{"formula": "ScIrAs", "sg": "P31m", "case": "neutral Ir interstitial, 27-atom cell", "xc": "PBEsol", "density of states N(E) averaged over approximately E_F ± 0.4 eV [states/eV per atom]": 0.443}